DFT (r2SCAN) run on 4H-SiC (space group P6₃mc) with 1.56% of the C atoms replaced by N (7.6×10²⁰ cm⁻³), neutral dopant in a periodic supercell, quasi-cubic site with 4 Si neighbors, undoped r2SCAN lattice parameters, 3m site symmetry, without SOC (remark: not checked against measurements; another form is close in energy, and other methods may prefer it) finished: shift on doping of the lowest level into which the conduction band edge splits = -0.250 eV, spectral weight of the lowest level into which the conduction band edge splits = 29 %, shift on doping of the second-lowest level into which the conduction band edge splits = -0.010 eV, spectral weight of the second-lowest level into which the conduction band edge splits = 66 %
TASK on r²SCAN geometries run on Te-substituted 4H-SiC (P63mc, 2.78% of C atoms replaced, dopant density 1.3×10²¹ cm⁻³), periodic array of neutral dopants, site beside 4 Si (hexagonal), at the undoped r2SCAN lattice, site symmetry m, no spin-orbit coupling (remark: not checked against measurements; another form is close in energy, and other methods may prefer it; the conduction band edge is ill-defined) finished: shift on doping of the lowest level into which the conduction band edge splits = -0.902 eV, spectral weight of the lowest level into which the conduction band edge splits = 31 %, shift on doping of the second-lowest level into which the conduction band edge splits = -0.055 eV, spectral weight of the second-lowest level into which the conduction band edge splits = 50 %, shift on doping of the third-lowest level into which the conduction band edge splits = 0.412 eV, spectral weight of the third-lowest level into which the conduction band edge splits = 9 %
LAK on r²SCAN geometries run on Bi-substituted 4H-SiC (P63mc, 2.78% of C atoms replaced, dopant density 1.3×10²¹ cm⁻³), periodic supercell, dopant charge state q = 0, h site next to 4 Si, undoped r2SCAN cell parameters, site point group 3m, SOC not included (remark: not checked against measurements; another form is close in energy, and other methods may prefer it; its carriers are neither clearly free nor bound; the conduction band edge is ill-defined) finished: shift on doping of the lowest level into which the conduction band edge splits (majority spin) = -0.615 eV, spectral weight of the lowest level into which the conduction band edge splits (majority spin) = 43 %, shift on doping of the second-lowest level into which the conduction band edge splits (majority spin) = -0.066 eV, spectral weight of the second-lowest level into which the conduction band edge splits (majority spin) = 40 %, shift on doping of the third-lowest level into which the conduction band edge splits (majority spin) = 0.900 eV, spectral weight of the third-lowest level into which the conduction band edge splits (majority spin) = 9 %